Simulation summary

the reaction 3 Al(N(CH3)2)3(g) + Sc(N(CH3)2)3(g) → Al3Sc(s) + 12 CH3NCH2(g) + 6 H2(g) was studied in CCSD(T) with measured sublimation enthalpies and rev-vdW-DF2's formation energy of the solid, where its enthalpy of reaction at 298 K equals 14.58 eV. Within HSE06, Ba on Zr's site in monoclinic ZrO2 [P21/c] (net spin 2 μB at charge +2 and 1 μB at charge +1) (remark: the same atoms are lower as another defect; such energies were too low in their lab check) is found to have a classical (Franck-Condon) emission energy for radiative electron capture at charge +2 of 3.28 eV. the Ni adatom on freestanding monolayer 2H-MoS2 under 2% biaxial tensile strain was studied in r²SCAN+rVV10 (remark: not checked against measurements), where its formation energy of the neutral defect relative to bulk fcc Ni equals 1.49 eV. CH2 adsorbed on the Mo(110) surface at an ethylbenzene precoverage of 1.7 nm⁻² (1.75 nm² cell, PhEt: ethylbenzene) was studied in RPBE//rev-vdW-DF2 (remark: the same calculation in rev-vdW-DF2 missed its lab check on clean surfaces; the search may have missed a lower arrangement of the layer), where its formation energy (reference species: CH4(g), H2(g)) equals 0.81 eV.